Compound	System	Theory	Remark	Result
amorphous form of InGaZnO₄	O atom (bonded to 2 In, 1 Ga and 1 Zn; 3.13 Å from the defect) at an O vacancy holding one H (charge +1; as H on metal; the missing O was bonded to 2 In and 1 Zn; nearest metals In at 2.0 Å, In at 2.2 Å, Zn at 2.6 Å, Ga at 3.4 Å and Ga at 3.6 Å)	HSE06 on r²SCAN geometries	such values missed their lab check; a learned potential made the glass; includes a lasting rearrangement of the glass; the sign means little, as η is near 1	quadrupole coupling C_Q of ¹⁷O 3.32 MHz
amorphous In-Ga-Zn oxide (In:Ga:Zn = 1:3:2)	O atom (bonded to 1 In and 2 Ga at 1.81 to 2.18 Å), defect-free, quenched sample 4	HSE06 on r²SCAN geometries	such values missed their lab check; a learned potential made the glass	quadrupole coupling C_Q of ¹⁷O 5.55 MHz
amorphous Ga-Zn oxide (Ga:Zn = 1:5)	O atom (bonded to 4 Zn; 3.51 Å from the defect) at an O vacancy holding two H (charge 0; as two H on metals; the missing O was bonded to 4 Zn; nearest metals Zn at 1.7 Å, Zn at 1.8 Å, Zn at 2.8 Å, Zn at 2.9 Å and Zn at 3.7 Å)	r²SCAN	such values missed their lab check; a learned potential made the glass; the sign means little, as η is near 1	quadrupole coupling C_Q of ¹⁷O -1.97 MHz; field-gradient asymmetry η 0.95
amorphous oxide with a metal composition of In:Ga:Zn = 2:1:2	O atom (bonded to 3 In and 1 Ga; to 1 In, 1 Ga and 1 Zn without the defect; 2.55 Å from the defect) at interstitial H (charge -1; as H on metal; nearest metals Zn at 1.6 Å, Ga at 1.8 Å, In at 3.0 Å, Zn at 3.5 Å and In at 3.5 Å)	r²SCAN	such values missed their lab check; a learned potential made the glass; usually not the lowest form at this charge; includes a lasting rearrangement of the glass	quadrupole coupling C_Q of ¹⁷O -2.95 MHz; field-gradient asymmetry η 0.48
amorphous In-Ga-Zn oxide (In:Ga:Zn = 3:1:2)	O atom (bonded to 1 In and 2 Ga; 3.28 Å from the defect) at interstitial H (charge +1; as a hydroxyl; nearest metals In at 2.6 Å, In at 2.7 Å, In at 2.7 Å, Zn at 2.9 Å and Ga at 3.0 Å)	LAK on r²SCAN geometries	such values missed their lab check; a learned potential made the glass; the structure isn't a minimum in HSE06	quadrupole coupling C_Q of ¹⁷O 5.07 MHz
amorphous In2O3	O atom (bonded to 3 In; 2.58 Å from the defect) at interstitial H (charge -1; as H on metal; nearest metals In at 2.0 Å, In at 2.0 Å, In at 2.6 Å, In at 2.8 Å and In at 3.4 Å)	r²SCAN	such values missed their lab check; a learned potential made the glass; usually not the lowest form at this charge	quadrupole coupling C_Q of ¹⁷O 4.96 MHz; field-gradient asymmetry η 0.56
amorphous oxide with a metal composition of In:Ga:Zn = 3:2:1	O atom (bonded to 2 In, 1 Ga and 1 Zn; to 1 In, 1 Ga and 1 Zn without the defect; 3.49 Å from the defect) at interstitial H (charge +1; as a hydroxyl; nearest metals Ga at 2.4 Å, Ga at 2.7 Å, In at 2.8 Å, Ga at 3.1 Å and Ga at 3.4 Å)	LAK on r²SCAN geometries	such values missed their lab check; a learned potential made the glass	quadrupole coupling C_Q of ¹⁷O -2.92 MHz
amorphous oxide with a metal composition of In:Ga:Zn = 4:2:3	O atom (bonded to 1 In and 3 Zn; to 2 In and 1 Zn without the defect; 2.61 Å from the defect) at interstitial H (charge -1; as H on metal; nearest metals In at 1.7 Å, In at 2.1 Å, Zn at 2.9 Å, Ga at 3.0 Å and In at 3.1 Å)	LAK on r²SCAN geometries	such values missed their lab check; a learned potential made the glass; usually not the lowest form at this charge; the sign means little, as η is near 1	quadrupole coupling C_Q of ¹⁷O 3.74 MHz
amorphous indium-gallium oxide (1:1 In:Ga)	O atom (bonded to 1 In and 2 Ga; 3.56 Å from the defect) at an O vacancy (charge 0; the missing O was bonded to 4 In; nearest metals In at 1.7 Å, In at 2.1 Å, In at 2.5 Å, In at 2.6 Å and Ga at 3.8 Å)	LAK on r²SCAN geometries	such values missed their lab check; a learned potential made the glass; includes a lasting rearrangement of the glass	quadrupole coupling C_Q of ¹⁷O 3.65 MHz
amorphous oxide with a metal composition of In:Ga:Zn = 2:1:1	O atom (bonded to 2 In and 2 Zn; 3.81 Å from the defect) at interstitial H (charge +1; as a hydroxyl; nearest metals Zn at 2.5 Å, In at 2.6 Å, In at 2.7 Å, In at 2.9 Å and In at 3.2 Å)	r²SCAN	such values missed their lab check; a learned potential made the glass	quadrupole coupling C_Q of ¹⁷O 2.39 MHz; field-gradient asymmetry η 0.79
amorphous oxide with a metal composition of In:Ga:Zn = 2:2:1	O atom (bonded to 3 In and 1 Zn; 3.46 Å from the defect) at interstitial H (charge -1; as a hydroxyl; nearest metals Zn at 2.6 Å, In at 2.7 Å, In at 2.8 Å, In at 3.0 Å and Ga at 3.2 Å)	HSE06 on r²SCAN geometries	such values missed their lab check; a learned potential made the glass; metals trap two of the electrons, and in HSE06 such forms are almost never as stable as charge +1; includes a lasting rearrangement of the glass	quadrupole coupling C_Q of ¹⁷O -3.85 MHz
amorphous oxide with a metal composition of In:Ga:Zn = 2:3:1	O atom (bonded to 1 Ga and 3 Zn; 2.95 Å from the defect) at interstitial H (charge +1; as a hydroxyl; nearest metals Ga at 2.4 Å, In at 2.4 Å, Zn at 2.5 Å, Ga at 2.6 Å and Ga at 2.9 Å)	r²SCAN	such values missed their lab check; a learned potential made the glass	quadrupole coupling C_Q of ¹⁷O -2.10 MHz; field-gradient asymmetry η 0.82
amorphous gallium-zinc oxide (2:1 Ga:Zn)	O atom (bonded to 2 Ga and 1 Zn; 2.78 Å from the defect) at interstitial H (charge +1; as a hydroxyl; nearest metals Zn at 2.3 Å, Ga at 2.4 Å, Zn at 2.6 Å, Zn at 2.8 Å and Ga at 3.1 Å)	HSE06 on r²SCAN geometries	such values missed their lab check; a learned potential made the glass	quadrupole coupling C_Q of ¹⁷O 5.35 MHz
amorphous oxide with a metal composition of In:Ga:Zn = 4:1:1	O atom (bonded to 2 In and 1 Ga; 1.52 Å from the defect) at interstitial H (charge -1; as a hydroxyl; nearest metals In at 2.6 Å, In at 2.6 Å, Zn at 2.7 Å, In at 2.8 Å and In at 2.8 Å)	r²SCAN	such values missed their lab check; a learned potential made the glass; metals trap two of the electrons, and in HSE06 such forms are almost never as stable as charge +1	quadrupole coupling C_Q of ¹⁷O 3.58 MHz; field-gradient asymmetry η 0.70
amorphous oxide with a metal composition of In:Ga:Zn = 1:1:2	O atom (bonded to 1 Ga and 3 Zn at 1.86 to 2.19 Å), quenched structure 4, no defects	r²SCAN	such values missed their lab check; a learned potential made the glass; the sign means little, as η is near 1	quadrupole coupling C_Q of ¹⁷O -2.97 MHz; field-gradient asymmetry η 0.98
amorphous oxide with a metal composition of In:Ga:Zn = 5:1:6	O atom (bonded to 2 In and 2 Zn; 3.02 Å from the defect) at an O vacancy (charge 0; the missing O was bonded to 3 In and 1 Zn; nearest metals In at 1.5 Å, Zn at 1.8 Å, In at 2.3 Å, In at 2.9 Å and Zn at 3.3 Å)	r²SCAN	such values missed their lab check; a learned potential made the glass	quadrupole coupling C_Q of ¹⁷O 3.78 MHz; field-gradient asymmetry η 0.64
amorphous oxide with a metal composition of In:Ga:Zn = 5:1:3	O atom (bonded to 2 In and 1 Ga; 2.90 Å from the defect) at an O vacancy holding one H (charge +1; as H on metal; the missing O was bonded to 3 In and 1 Zn; nearest metals In at 1.9 Å, In at 2.5 Å, In at 2.5 Å, Zn at 2.6 Å and In at 3.3 Å)	r²SCAN	such values missed their lab check; a learned potential made the glass; includes a lasting rearrangement of the glass	quadrupole coupling C_Q of ¹⁷O 4.64 MHz; field-gradient asymmetry η 0.39
amorphous In-Ga-Zn oxide (In:Ga:Zn = 1:2:1)	O atom (neighbours Ga at 1.83 Å (which has 4 O), Ga at 1.91 Å (4 O), Zn at 2.02 Å (4 O); 2.09 Å from the defect) at an O vacancy holding one H (charge +1; as H on metal; the missing O was bonded to 1 In, 2 Ga and 1 Zn; nearest metals Ga at 1.8 Å, Ga at 2.1 Å, In at 2.2 Å, Zn at 2.4 Å and Zn at 3.6 Å)	LAK on r²SCAN geometries	such values missed their lab check; a learned potential made the glass	quadrupole coupling C_Q of ¹⁷O 5.59 MHz; field-gradient asymmetry η 0.55
amorphous indium-gallium oxide (1:2 In:Ga)	O atom (bonded to 2 In and 1 Ga; 3.14 Å from the defect) at an O vacancy (charge +2; the missing O was bonded to 1 In and 2 Ga; nearest metals In at 1.9 Å, Ga at 2.0 Å, Ga at 2.1 Å, In at 3.3 Å and In at 3.4 Å)	r²SCAN	such values missed their lab check; a learned potential made the glass; includes a lasting rearrangement of the glass	quadrupole coupling C_Q of ¹⁷O 2.64 MHz; field-gradient asymmetry η 0.54
amorphous indium-gallium oxide (1:5 In:Ga)	O atom (bonded to 1 In and 2 Ga; 3.47 Å from the defect) at interstitial H (charge -1; as H on metal; nearest metals Ga at 1.7 Å, Ga at 1.8 Å, Ga at 2.3 Å, Ga at 2.8 Å and In at 3.3 Å)	r²SCAN	such values missed their lab check; a learned potential made the glass; usually not the lowest form at this charge; the sign means little, as η is near 1	quadrupole coupling C_Q of ¹⁷O 4.52 MHz; field-gradient asymmetry η 0.98
amorphous oxide with a metal composition of In:Ga:Zn = 3:1:1	O atom (bonded to 4 In; 3.21 Å from the defect) at an O vacancy (charge +2; the missing O was bonded to 2 In, 1 Ga and 1 Zn; nearest metals Zn at 2.1 Å, In at 2.4 Å, Ga at 2.5 Å, In at 2.7 Å and Zn at 3.3 Å)	HSE06 on r²SCAN geometries	such values missed their lab check; a learned potential made the glass; includes a lasting rearrangement of the glass; the sign means little, as η is near 1	quadrupole coupling C_Q of ¹⁷O 2.46 MHz
amorphous indium-zinc oxide (1:2 In:Zn)	O atom (bonded to 5 Zn; 3.59 Å from the defect) at interstitial H (charge +1; as a hydroxyl; nearest metals Zn at 2.4 Å, Zn at 2.6 Å, Zn at 2.6 Å, Zn at 2.6 Å and Zn at 2.7 Å)	HSE06 on r²SCAN geometries	such values missed their lab check; a learned potential made the glass; the structure isn't a minimum in HSE06	quadrupole coupling C_Q of ¹⁷O 1.91 MHz
amorphous In-Zn oxide (In:Zn = 1:5)	O atom (bonded to 1 In and 3 Zn; 3.91 Å from the defect) at interstitial H (charge +1; as a hydroxyl; nearest metals Zn at 2.5 Å, Zn at 2.5 Å, Zn at 2.5 Å, Zn at 2.6 Å and Zn at 2.7 Å)	HSE06 on r²SCAN geometries	such values missed their lab check; a learned potential made the glass	quadrupole coupling C_Q of ¹⁷O 2.91 MHz
amorphous In-Ga-Zn oxide (In:Ga:Zn = 10:1:1)	O atom (bonded to 4 In at 2.11 to 2.32 Å), defect-free, quenched sample 1	HSE06 on r²SCAN geometries	such values missed their lab check; a learned potential made the glass	quadrupole coupling C_Q of ¹⁷O 1.99 MHz
amorphous indium-zinc oxide (2:1 In:Zn)	O atom (neighbours Zn at 1.92 Å (which has 4 O), In at 2.04 Å (5 O), In at 2.09 Å (5 O); 3.88 Å from the defect) at an O vacancy holding one H (charge +1; as H on metal; the missing O was bonded to 3 In and 1 Zn; nearest metals Zn at 2.2 Å, In at 2.2 Å, In at 2.3 Å, In at 2.3 Å and Zn at 3.4 Å)	LAK on r²SCAN geometries	such values missed their lab check; a learned potential made the glass	quadrupole coupling C_Q of ¹⁷O 4.92 MHz; field-gradient asymmetry η 0.60